* In4TeSeS2 (space group Cm), sheet, 1 layer: HSE06@PBE (remark: doubtful) electron affinity 3.96 eV
* bcc In(110) surface, 8.1 Å film: LDA (VWN) calculated Eg 0.00 eV [experiment: bulk In (I4/mmm): band gap = 0 eV (a metal, no gap)]
* AlBP₂, freestanding sheet: PBEsol a 3.481 Å, lattice constant b 6.328 Å, height difference Δz between the highest and lowest atoms 0.000 Å
* PtCuAl4 (space group R-3m), Ga substituting for Al (10-fold site), 1 in 16: PBEsol a 4.111 Å, length of lattice vector c 20.15 Å, avg. dopant–NN distance (10 neighbors) 2.740 Å, relative change in volume per atom -0.024 %